| compound | case | theory | electronic DOS in a window of about ±0.2 eV centered on the Fermi energy [states/eV per atom] | ⟨v$_{F}$⟩ [10⁵ m/s] |
|---|---|---|---|---|
| NiAs-type molybdenum mononitride | biaxial ε$_{∥}$ = +1.5%, (0001) plane | SCAN | 0.468 | 7.002 |